First-principles data

trigonal ordered Sn<sub>0.25</sub>Si<sub>0.75</sub>O<sub>2</sub> in P3, #143 was studied in rigid-ion Morse (force field), where its cell volume per atom equals 18 Å3/atom.

GaS in P-6m2 (on the lattice of GaSe) was studied in PBE0, where its computed band gap E<sub>g</sub> equals 2.4 eV. When unstrained GaS (P63/mmc) is measured, the band gap is 2.4 eV (approximate).